DFT results

RuPt2 intermetallic [I4/mmm] by r²SCAN → interband ε2 (3 eV) 16, interband ε2 (5 eV) 5.2
potassium mercury oxide K6Hg2O [Fm-3m] by r²SCAN → interband ε2 (3 eV) 1.3, interband ε2 (5 eV) 2.9
zirconium zinc germanide ZrZnGe2 [P4/nmm] by r²SCAN → interband ε2 (0.5 eV) 66, interband ε2 (0.75 eV) 47, interband ε2 (1 eV) 30, interband ε2 (1.25 eV) 28, interband ε2 (1.5 eV) 32, interband ε2 (2 eV) 27
Sr2Pd4SnAs3 [P-4m2] by r²SCAN → interband ε2 (0.5 eV) 66, interband ε2 (0.75 eV) 41, interband ε2 (1 eV) 25, interband ε2 (1.25 eV) 23, interband ε2 (1.5 eV) 14, interband ε2 (2 eV) 8.1